Computed values

Task: estimate the r2SCAN result for Zn4CdS4Se (Cm).
Answer: energy of formation -0.9 eV per atom

Task: estimate the r2SCAN+rVV10 result for ordered Ga0.375Al0.625As0.5Sb0.5 (P3m1, trigonal) (remark: doubtful: it includes the strain energy of another functional's geometry).
Answer: energy of formation -0.3 eV per atom